Calculated properties

With r2SCAN meta-GGA, we obtain for the 14 O atoms (those within 4 Å of the defect) at an O vacancy holding one H (charge +1; as H on metal; the missing O was bonded to 2 In and 1 Ga; nearest metals Ga at 1.9 Å, In at 2.3 Å, In at 2.6 Å, In at 3.2 Å and In at 3.4 Å) in amorphous In-Ga oxide (In:Ga = 2:1) (remark: not checked against measurements; a learned potential made the glass; without the cell's charged background, about 0.2 eV higher per unit of positive charge) a mean initial-state O 1s binding-energy shift (relative to the same atoms without the defect) of 0.16 eV.